Calculated properties

GGA-PBE gives PtNi3GeSi3 (space group Pm) (remark: doubtful: it includes the strain energy of another functional's geometry) a heat of formation of -0.48 eV/atom.

PET-MAD-S 1.6 (machine-learned potential) predicts that TaNbAl4 (space group P2) has a volume of 16.5 Å³ per atom.

GLLB-SC gives Zr2TiGeO8 (space group Cm) ((010) biaxial strain, ε = -2.4%) a calculated band gap E_g of 5.52 eV.

HSE gives In2GaSb2Bi (space group Imm2) (remark: doubtful: the step to a band edge, which was taken from another method's bands, may not hold here) a calculated band gap E_g of 0.00 eV.

GGA-PBEsol predicts that trigonal K3NaCr2O8 ((10-10) biaxial strain, ε = -2%) (remark: doubtful) has a hole effective mass (harmonic mean over directions) of 3.478 mₑ.

GGA-PBEsol predicts that BaSrZr2O6 (space group P4/mmm) ((001) biaxial strain, ε = +3.6%) has an electron effective mass of 0.51 mₑ.

GGA-PBE gives TiTa3NbC5 (space group R3m) a calculated band gap E_g of 0.00 eV.

GGA-PBEsol predicts that BeHgZn6S8 (space group P3m1) has a crystallographic density D_x of 4.617 g/cm³, an average nearest-neighbor distance of 2.289 Å, a unit-cell parameter a of 3.779 Å, a lattice parameter c of 24.97 Å and a mean distance d_avg of the 4 nearest atoms from the Be site of 2.209 Å.

HSE gives AlGaN2 (space group P3m1) a calculated band gap E_g of 3.99 eV.

PW91 gives RbTl2Bi (space group Fm-3m) (on the lattice of KTl2Bi) (remark: without LO-TO splitting) a highest Γ-point phonon frequency of 94 cm⁻¹.

r²SCAN predicts that AgBiO2 (space group P4mm) (under 1.5 GPa pressure) has a calculated band gap E_g of 0.39 eV.

rev-vdW-DF2 gives WMo3Se8 (space group Pm) a heat of formation of -0.52 eV/atom.

GGA-PBE gives RbO4I (space group F-43m) (remark: doubtful) a hole effective mass (harmonic mean over directions) of 2.926 mₑ.

GGA-PBE predicts that Cd3HgSe2Te2 (space group Pmm2) ((001) biaxial strain, ε = -3%) has a volume of 32.5 Å³ per atom.

GGA-PBEsol predicts that C15 NaAu2 ((001) biaxial strain, ε = -0.5%) has a softest optical mode frequency at q = 0 (negative if unstable) of 51.62 cm⁻¹.

DFT-LDA predicts that Ta6AlSi (space group Pm-3) has a calculated band gap E_g of 0.00 eV.

GGA-PBE gives TaW2 (space group Fmmm) a unit-cell parameter a of 3.216 Å, a cell parameter along the b axis of 4.574 Å, a lattice parameter c of 13.63 Å, a crystallographic density D_x of 18.18 g/cm³, an average nearest-neighbor distance of 2.750 Å and a smallest first-neighbour distance of tungsten of 2.728 Å.

GGA-PBEsol gives Rh2O3(II)-type indium(III) oxide a calculated band gap E_g of 0.79 eV. In experiments on In2O3 (bixbyite, Ia-3), the band gap is 2.9 eV (direct).

SevenNet-l3i5+D3(BJ) (machine-learned potential) gives Y2HfTiO7 (space group Cm) (-3% biaxial strain in the (010) plane) a strain energy E_s of 13.16 meV atom⁻¹ and a mean biaxial stress (tension positive) of -4.495 GPa.

GGA-PBEsol predicts that Al3P2As (space group P3m1) (+2.25% biaxial strain in the (10-10) plane) (remark: without LO-TO splitting) has a highest Γ-point phonon frequency of 415 cm⁻¹.

GGA-PBEsol gives MgCd4O5 (space group P63mc) a unit-cell parameter a of 3.530 Å, a lattice parameter c of 28.55 Å, a crystallographic density D_x of 5.971 g/cm³, an average nearest-neighbor distance of 2.124 Å, a smallest first-neighbour distance of oxygen of 1.957 Å and a first-shell O bond distance (max.) of 2.207 Å.

PET-OMat-S (machine-learned potential) gives a two-dimensional structure of Bi2Sb2STe5 a heat of formation of -0.19 eV/atom.

PET-OMAD-S (machine-learned potential) predicts that ZrTa6C7 (space group R-3m) (uniaxial strain ∥ [0001]: +1%) has a volume of 11.2 Å³ per atom.

r²SCAN predicts that CaCdCoAs2 (space group I-4m2) has a net magnetic moment μ of 0.00 Bohr magnetons per atom.

PBE+D3(BJ) predicts that NbPBr (space group P-6m2) has a crystallographic density D_x of 5.835 g/cm³, an average nearest-neighbor distance of 2.582 Å, a unit-cell parameter a of 3.264 Å, a lattice parameter c of 12.57 Å and a mean distance d_avg of the 3 nearest atoms from the Br site of 2.652 Å.

DFT-LDA gives a two-dimensional structure of lead monoxide a valence band maximum below the vacuum level of 4.85 eV.

r²SCAN predicts that Ge4SSe2Te (space group Pm) (-1% biaxial strain in the (001) plane) has an electron effective mass of 0.24 mₑ.

SevenNet-0 (machine-learned potential) gives Zr3TiSe8 (space group Amm2) a Hill shear modulus of 8.74 GPa, a VRH Young's modulus of 22.45 GPa, a ν (Hill average) of 0.284, a speed of sound (longitudinal, polycrystalline) of 2.588 km s⁻¹, a polycrystalline transverse sound velocity of 1.421 km s⁻¹ and a Θ_D (elastic) of 151.0 K.

PBE+U gives SrNi2Si2O8 (space group P-3m1) a volume of 15.5 Å³ per atom.

DFT-LDA gives Ba2ZrSnO6 (space group P4/mmm) (+2.4% biaxial strain in the (001) plane) (remark: doubtful) a hole effective mass (harmonic mean over directions) of 1.105 mₑ.

PBE+D3(BJ) gives AgNS2 (space group Imm2) (under 8 GPa pressure) a volume of 14.7 Å³ per atom.

PET-OMAD-S (machine-learned potential) gives HfZr2TiN4 (space group Imma) (Imma site ordering, fraction of unlike pairs = 46%) a volume of 11.1 Å³ per atom.